When an O vacancy with added 2 H near the interface of amorphous La2O3 on amorphous HfO2 (0.5 Å into the amorphous HfO2 from interface 1) is calculated with TASK (remark: one site in one model; a metastable level in HSE06; the glass itself may hold the carrier; includes a wider rearrangement of the stack; its depth differs with its charge; the same calculation in HSE06 missed its lab check), the ε(+2/+1) − E<sub>VBM</sub>, a-La<sub>2</sub>O<sub>3</sub> is 4.13 eV.
We ran HSE06 on interstitial H in a non-crystalline Ga-Sn-Zn mixed oxide (Ga:Sn:Zn = 1:2:4 by moles of metal) (average over sites) (remark: a learned potential made the glass; not checked against measurements; leaves out levels buried in the valence band, so may be too shallow) and found that its E<sub>KS</sub> − E<sub>CBM</sub> of the filled defect level, charge -1, hydroxyl plus two trapped electrons is -1.21 eV.
We ran r²SCAN molecular dynamics on one impact of a neutral 25 eV Ne atom on amorphous SiO<sub>2</sub> surface with a free OH density of 1.4 nm⁻² (incident along the normal, aimed at a point 0.1 Å from the highest Si atom, on a line that passes 1.28 Å from O at the top and 1.96 Å from H 0.1 Å above the top, slab at 0 K, depths below the host's highest atom, negative above it) (remark: the total energy wasn't well conserved; one trajectory, not a mean; a learned potential made the glass) and found that its projectile KE after 30.1 fs is 6.39 eV, its projectile KE after 37.6 fs is 7.57 eV and its projectile KE after 45.1 fs is 7.80 eV.
We ran LDA on vacancy-compensated Zn-doped Pca2₁ ZrO<sub>2</sub>, Zn on 3.12% of cation sites and vacancies on 1.56% of O sites (Zr<sub>31</sub>ZnO<sub>63</sub> SQS (one configuration), (111) film strained biaxially by +2%, collective polarization reversal, o-t-o path) (remark: not checked against measurements) and found that its activation barrier for ferroelectric switching is 12.4 meV per formula unit, its end-point energy difference of the switching path (final minus initial) at fixed dopant arrangement is 4.5 meV per formula unit and its P<sub>s</sub> = ΔP/2 along the c axis is 45.7 μC/cm².
When Pd on Zn's site in MgZn3Se4 (P-43m) (an ordered alloy, with the pure elements as reservoirs) is calculated with HSE06 (remark: a hybrid suits this metal reservoir poorly; not checked against measurements), the midgap formation energy is 2.35 eV, the favoured charge state with the Fermi energy at the middle of the band gap is 0.00 e, the defect formation energy of the +1 charge state for E<sub>F</sub> at the valence band edge is 1.92 eV, the defect formation energy of the 0 charge state for E<sub>F</sub> at the valence band edge is 2.35 eV and the defect formation energy of the -1 charge state for E<sub>F</sub> at the valence band edge is 3.74 eV.
When Pca2₁ ZrO<sub>2</sub> with 6.25% Sc on cation sites and 3.12% H on anion sites (σ = 0, Zr<sub>30</sub>Sc<sub>2</sub>O<sub>62</sub>H<sub>2</sub> SQS (one configuration), homogeneous P reversal through Pbcm, O anions traversing the metal planes) is calculated with r²SCAN+rVV10 (remark: not checked against measurements), the activation barrier for ferroelectric switching is 123.2 meV per formula unit, the end-point energy difference of the switching path (final minus initial) at fixed dopant arrangement is -0.1 meV per formula unit and the P<sub>s</sub> = ΔP/2 along the c axis is 65.4 μC/cm².
We ran r2SCAN on vacancy-assisted iron migration in hexagonal molybdenum phosphide (P-6m2) (occupying the Mo lattice site, associated with a missing Mo atom) and found that its net Bader charge of the Fe atom in the transition state is 0.52 e, its magnetic moment of Fe at the transition state is 2.12 μB, its defect relaxation volume in the saddle-point configuration is 0.1 Å3, its shortest Fe–P separation in the transition-state geometry is 2.32 Å and its shortest Fe–Mo separation in the transition-state geometry is 2.58 Å.
When an O atom (bonded to 2 In and 1 Ga; 3.97 Å from the defect) at an O vacancy with one H 2.3 Å away (charge -1; as H on metal; the missing O was bonded to 3 In and 1 Ga; the metals nearest to the vacant site are Ga at 1.8 Å, In at 2.1 Å, In at 2.3 Å, In at 2.7 Å and Zn at 3.0 Å) in amorphous In-Ga-Zn oxide (In:Ga:Zn = 3:1:2) is calculated with HSE06 on r²SCAN geometries (remark: such values missed their lab check; a learned potential made the glass; the structure isn't a minimum in HSE06; it may ionize in a larger cell; metals trap two of the electrons, and in HSE06 such forms are almost never as stable as charge +1), the ¹⁷O quadrupolar coupling constant C_Q is 5.13 MHz.
When B on Si's site next to P on Si's site in Si2N2O (Cmc21) (charge 0, C1 symmetry, atom: the defect's B, with 3 N as neighbours) is calculated with r2SCAN, the Einstein frequency along the stiffest axis (all other atoms fixed) is 965 cm^-1, the Einstein-oscillator wavenumber ν̃_E for one atom vibrating along its second-stiffest axis in an otherwise rigid lattice is 955 cm^-1 and the single-atom vibrational frequency in the softest direction with all other atoms frozen is 517 cm^-1.
When an unsupported (111) film with a thickness of 0.87 nm, made of orthorhombic titanium disilicide (Fddd) (a < b < c setting, 14 atomic layers, Si-terminated on both faces with the cut 0.28 Å above the next Si layer, ordered O adlayer of 4.4 atoms/nm² on the top face, 300 K, current along [10-1]) is calculated with PBEsol on rescaled r²SCAN geometries (remark: not checked against measurements; partly reconstructed from the ideal cut), the G<sub>ball</sub>/W is 3.99 G₀/nm, the Sharvin conductance per unit area is 0.358 ×10¹⁵ S/m², the Sharvin conductance per unit area relative to the bulk value is 0.611 and the bulk-normalized conductivity (CRTA, same τ as bulk) is 0.275.
When a surface O atom (bonded to H and 2 Al, and to Ga of the adsorbate; donating an H bond to O; 0.1 Å above the adsorbate-free surface's top heavy atom) beside intact adsorbed Ga(NMe2)3 on hydroxylated α-Al2O3(0001), with 15.3 bridging OH per nm² (coverage 0.73 per nm²) is calculated with r²SCAN ΔSCF on r²SCAN+rVV10 geometries (remark: its lab check passed, but had no case like this), the O 1s BE (vs. E<sub>vac</sub> of the adsorbate-free surface, one-point calibration to experiment) is 536.17 eV, the ΔE<sub>B</sub>(O 1s) relative to the substrate line is 1.93 eV, the initial-state part of BE(O 1s) − BE(substrate O 1s) is 1.74 eV and the O 1s final-state shift vs. the substrate line is 0.19 eV.
We ran CCSD(T)//ωB97X-D3(BJ) on dissociative electron attachment to gas-phase Co(CO)<sub>2</sub>(NO)(PH<sub>3</sub>) forming NO⁻ and Co(CO)<sub>2</sub>(PH<sub>3</sub>) (remark: not checked against measurements; some of this molecule's thresholds have a large triples correction; spin-contaminated) and found that its E<sub>th</sub> (thermochemical, 0 K) is 2.34 eV.
We ran r²SCAN on HSE06 geometries on the Mg<sub>Hf</sub>-Zr<sub>Hf</sub> associate in monoclinic hafnia (charge state -1, total spin 1/2, approximate point group C1) (remark: this charge is never the stable one) and found that its N↑ − N↓ summed over all Hf atoms is -0.03 electrons, its N↑ − N↓ summed over all Mg atoms is 0.00 electrons, its N↑ − N↓ summed over all O atoms is 1.04 electrons and its N↑ − N↓ summed over all Zr atoms is 0.00 electrons.
We ran HSE06 on Bi on Si's site next to Te on Si's site in diamond cubic Si (Fd-3m) (net spin 0 μB at charge +1 and 1 μB at charge 0) (remark: it has rearranged away from the named sites; depends on the cell's size; such values missed their lab check) and found that its Franck–Condon relaxation energy in charge state +1 after a vertical transition from charge state 0 is 0.04 eV, its Huang–Rhys factor in charge state +1, starting from the geometry of charge state 0 is 1.6, its effective vibrational energy ħΩ of the charge +1 state along the +1/0 configuration coordinate is 23 meV, its Franck–Condon relaxation energy in charge state 0 after a vertical transition from charge state +1 is 0.03 eV, its Huang–Rhys factor in charge state 0, starting from the geometry of charge state +1 is 1.5 and its effective vibrational energy ħΩ of the charge 0 state along the +1/0 configuration coordinate is 21 meV.
We ran RPBE on r²SCAN+rVV10 geometries on a shorted capacitor of polar (Pca21) HfO2 (001) between Ti-ended TiN(111) electrodes (8 cation planes thick, rock-salt TiN strained to fit the film, abrupt single-domain model, polarization counted from cubic fluorite, with 1/2 O added for each outermost cation at its top interface, polarized away from the top interface) (remark: the same calculation in HSE06 missed its lab check) and found that its electron barrier Φ<sub>e</sub> at the interface with negative bound polarization charge is 0.93 eV, its E<sub>C</sub> − E<sub>F</sub> at the interface that the polarisation points towards is 1.25 eV, its hole barrier height for polarization directed away from the interface is 3.66 eV and its hole Schottky barrier height with polarization pointing toward the interface is 3.33 eV.
We ran HSE06 on r²SCAN geometries on an O atom (bonded to 2 In and 1 Ga; 3.67 Å from the defect) at interstitial H (charge -1; as a hydroxyl; nearest metals Zn at 2.4 Å, In at 2.6 Å, In at 2.7 Å, Ga at 2.9 Å and Zn at 2.9 Å) in a-In–Ga–Zn–O with cation ratio In:Ga:Zn = 1:1:2 (remark: such values missed their lab check; a learned potential made the glass; it may ionize in a larger cell; metals trap two of the electrons, and in HSE06 such forms are almost never as stable as charge +1; includes a lasting rearrangement of the glass) and found that its ¹⁷O quadrupolar coupling constant C_Q is 3.85 MHz.